crystal	symmetry	method	theoretical band gap [eV]
NaAlSnPbO$_{6}$	R3, #146	HSE06	2.39